Computed values

Formula  Symmetry  Case  Method  Remark  Result
Si₂N₂O  No. 36  V_N-C_N pair, in the lowest-lying minimum on its diffusion path  HSE06  a rival form or path lies close; not checked against measurements  lowest eigenvalue of the elastic dipole tensor in charge state 0 (positive for lattice expansion) -6.0 eV; median of the three elastic dipole tensor eigenvalues for the defect with charge 0 (positive when the crystal tends to expand) 1.4 eV; largest eigenvalue of the defect force-dipole tensor at charge 0 (positive when the defect expands the lattice) 8.7 eV
the reaction Rh(MeCp)(chd)* → Rh(cyclo[C(CH2)CHCHCHCH])(chd)* + H* on Rh(111) precovered with 10.2 H per nm²  -  1.57 nm² cell, chd: 1,3-cyclohexadiene  harmonic transition-state theory on rev-vdW-DF2  this method missed its lab check on clean surfaces' barriers; may be too fast, as any rise to the separated fragments isn't counted  200 °C forward rate constant, log10(k/s⁻¹) 9.5; 300 °C forward rate constant, log10(k/s⁻¹) 10.0; 400 °C forward rate constant, log10(k/s⁻¹) 10.4
O vacancy occupied by a single H atom in amorphous In-Ga-Sn-O (In:Ga:Sn = 1:1:1)  -  -  HSE06 (relaxed in HSE06)  a learned potential made the glass; not checked against measurements; leaves out levels buried in the valence band; some of its traps are shallow in r2SCAN, and may ionise in a larger cell  standard deviation over sites of the occupied Kohn-Sham defect level, charge -1 0.45 eV
amorphous Si₄₀C₄₄H₆₀ (SiC:H, [H] = 42 at.%)  -  reaction Si-H + CH3OH → Si-OCH3 + H2 of one molecule with one Si-H bond, at one 1.48 Å bond picked as typical, with the attacked Si bonded to 1 H, 1 C and 2 Si, and the leaving H to 1 Si, at the transition state  r2SCAN+rVV10  the glass is a bond-switching model  atoms-in-molecules (AIM) charge on the Si undergoing attack 1.17 e; partial charge (Bader) on the leaving H -0.49 e; Bader charge on the O atom of the molecule -1.24 e; Bader charge on the transferred H atom 0.47 e
amorphous InZnO_x (In/Zn = 2/1)  -  O atom (bonded to 2 In and 1 Zn; to 3 In and 1 Zn without the defect; 2.99 Å from the defect) at interstitial H (charge +1; as a hydroxyl; nearest metals Zn at 2.4 Å, In at 2.6 Å, Zn at 2.8 Å, In at 2.9 Å and In at 2.9 Å)  HSE06 on r2SCAN geometries  such values missed their lab check; a learned potential made the glass  ¹⁷O C_Q 3.70 MHz
elementary step Si₂H₆* + F* ⟶ SiH₃SiH₂* + HF* on F-precovered Mo(110) at 7.1 F per nm²  -  lateral cell area: 1.12 nm²  harmonic transition-state theory on RPBE//rev-vdW-DF2  the layer rearranges into a higher form than its reference, and a lower one may exist; an adsorbed state may be short-lived; an adsorbate has partly split; the barrier may be far too high, as the path may not begin at the reactant's lowest pose  log10(k_rev/s⁻¹) at 300 °C, per site at unit coverages 0.5
4H-SiC  -  Ti_Si-Sc_Si pair, 4H polytype, charge 0, spin 1/2, on the quasi-cubic site of Si and the quasi-cubic site of Si, about C1 symmetry, nucleus: Si with 4 C at 1.86 to 1.88 Å, 1.86 Å from the atom with the most spin, mean of 2 alike  HSE06  -  net unpaired spin inside the atomic Voronoi polyhedron 0.002 electrons; l = 0 projected spin population in the atom's PAW sphere -0.003 electrons; site-projected net spin of p character (PAW sphere) -0.007 electrons; Nd↑ − Nd↓ in the atom's PAW sphere 0.010 electrons
reaction CuCl* → Cu* + Cl* on Al-terminated θ-CuAl₂(001) precovered with 5.5 Cu per nm²  -  lateral cell area: 1.46 nm²  optB88-vdW//rev-vdW-DF2  the same calculation in rev-vdW-DF2 missed its lab check on clean surfaces' barriers; the layer has a lower arrangement that the search missed; the surface itself rearranges; the layer rearranges into a lower form than its reference; a lower path, on which other bonds change too, may exist  energy of the activated complex relative to the reactant in the gas phase -3.42 eV
aqueous oxidation of the Si-Ge bond of SiH-Ge at a corner of a ten-atom cage cut from silicon and capped with H, as on a (111) face, with Si elsewhere (a cluster model of SiGe) by peracetic acid  -  3 additional explicit water molecules, 1 M etchant, single-step oxidation  ωB97M-V/SMD//B3LYP-D4  this method missed its lab check  Gibbs free energy of the reactant complex relative to the separated reactants at 25 °C 22.4 kJ/mol; relative Gibbs energy of the TS referenced to separated reactants (Si-O forms, Ge-O forms, Si-Ge breaks, O-O breaks, H transfers, 25 °C) 120.3 kJ/mol; product-complex free energy at 25 °C, referenced to the free reactants -375.8 kJ/mol
gaseous Sn(allyl)  -  name: (allyl)tin  binary-encounter-Bethe (BEB) theory on G0W0 levels//ωB97X-D3(BJ)  not checked against measurements  total ionization cross section at an incident electron energy of 50 eV 13.3 Å²; total ionization cross section at an incident electron energy of 70 eV 13.3 Å²; total ionization cross section at an incident electron energy of 100 eV 12.3 Å²; total ionization cross section at an incident electron energy of 200 eV 9.17 Å²; total ionization cross section at an incident electron energy of 500 eV 5.14 Å²; total ionization cross section at an incident electron energy of 1000 eV 3.06 Å²
HF attack, with H₃O⁺, on the Si-Si bond of Si(OH)F-Si in water, at an edge site of a ten-atom Si cluster capped with H that models a Si(100) surface  -  3 additional explicit water molecules, 1 M preassociated etchant, alternative associative pathway, not the lowest path found  LC-ωPBE-D3(BJ)/SMD//B3LYP-D4  this method missed its lab check  Gibbs free energy barrier at 25 °C (largest rise from the reactants or any preceding minimum) 112.3 kJ/mol
Mo(N(CH₃)₂)4(g) + 2SiH₃CH₃(g) = MoSi₂(s) + 4CH₃NCH₂(g) + 4H₂(g) + 2CH₄(g)  -  -  CCSD(T) with measured sublimation enthalpies and rev-vdW-DF2's formation energy of the solid  -  ΔrH(298 K) -0.41 eV
beta-Si3N4  P63/m  vanadium (V, which isn't a vacancy) on Si's site, charge -2, spin 3/2, about Cs symmetry, nucleus: N with 2 Si at 1.66 Å and 1 V at 2.00 Å, 2.0 Å from the atom with the most spin  HSE06  -  isotropic hyperfine parameter A_iso of ¹⁴N -3.84 MHz; nitrogen-14 anisotropic hyperfine parameter (A∥ − a)/2 -0.06 MHz; ¹⁴N quadrupole coupling constant e²qQ/h 1.39 MHz; EFG asymmetry (Vxx − Vyy)/Vzz 0.77; net unpaired spin inside the atomic Voronoi polyhedron 0.054 electrons; l = 0 projected spin population in the atom's PAW sphere -0.004 electrons
HfO₂:Ce (Pca2₁, Ce on 12.5% of cation sites)  -  (111) layer under equibiaxial strain of +2%, one Hf₂₈Ce₄O₆₄ special quasi-random cell, domain-wall-free polarization reversal through the tetragonal phase  r2SCAN  the same calculation in r2SCAN+rVV10 missed its lab check; real films switch at far lower fields  intrinsic coercive field from max. dE/dP along the path, forward switching 11.4 MV/cm; intrinsic coercive field from max. dE/dP along the path, backward switching 10.8 MV/cm
clean Si₀.₂₅Ge₀.₇₅(001) (2 × 1)  -  band of the antisymmetric As-H stretch of AsH2 bonded to Si (one mode per cell) at the reacting site after the step AsH3(g) → AsH2* + H* (at the two atoms of one dimer (bare Si and bare Si)), A_cell = 2.5 nm²  PBEsol  the product may have lower forms  harmonic wavenumber 2078 cm^-1
the transition state of the gas-phase protolysis Ir(CH3O)2F4 + CH3OH → Ir(CH3O)3F3 + HF  -  quartet path  ωB97X-D3(BJ)  -  H···F separation in the nascent bond 0.94 Å; BO_Mayer(H–F) of the forming bond 0.92